## tetragonal VRb2KO4 (space group I-42m), P = 2.5 GPa
r2SCAN+D3(BJ)-ATM results
remark: without LO-TO splitting
highest zone-center phonon: 842 cm⁻¹

## rhombohedral GaTi2S (space group R3m)
AM05 results
remark: doubtful: it includes the strain energy of another functional's geometry
formation energy: -0.88 eV per atom

## orthorhombic WV2Ta3 (space group Cmmm), with the lattice vectors of Ta3Nb2W
PBEsol results
remark: without LO-TO splitting
highest zone-center phonon: 212 cm⁻¹

## CoPdO2 delafossite, +1.5% uniaxial strain parallel to [1-100]
r2SCAN results
density of states within about 0.2 eV of the Fermi level: 0.123 states/eV per atom
energy relative to the unstrained cell: 1.845 meV/atom
uniaxial stress, positive in tension: 4.003 GPa

## rhombohedral ZnMgSeTe (space group R3m)
r2SCAN results
hole mass (harmonic mean over directions): 0.295 m_e

## tetragonal CuIrW2 (space group I4/mmm)
PBEsol results
remark: without LO-TO splitting
highest zone-center phonon: 217 cm⁻¹

## orthorhombic Na3Br2Cl (space group Cmcm)
r2SCAN+D3(BJ) results
calculated band gap: 5.13 eV

## NbV3W2 (space group P3m1)
TPSS results
remark: doubtful: it includes the strain energy of another functional's geometry
energy of mixing from V2W and Nb2W in the P-3m1 structure: 32.50 meV/atom